Calculated properties

Formula, Case, Theory, Total spin-up minus spin-down population of the Co atoms [electrons], Total spin-up minus spin-down population of the Ge atoms [electrons], Total spin-up minus spin-down population of the O atoms [electrons]
rutile GeO2, "cobalt at the germanium position, charge 0, spin 1/2, about D2h symmetry", hybrid DFT (HSE06), 1.00, 0.00, 0.00